Computed values

* near-interface O vacancy with both H and F added, for a-SiO2 on a-InGaZnO4, 6.4 Å into the amorphous InGaZnO4 from interface 1: DFT (r2SCAN) (remark: one site in one model; a nearby site is lower; a lower state of another sort isn't counted; a lower structure may be missing; not checked against measurements) passivation energy relative to H2 and F2 molecular reservoirs (negative = exothermic), EF at midgap of amorphous InGaZnO4 -5.37 eV, passivation energy ΔE_pass with HF as reactant (negative = exothermic), EF at midgap of amorphous InGaZnO4 -2.56 eV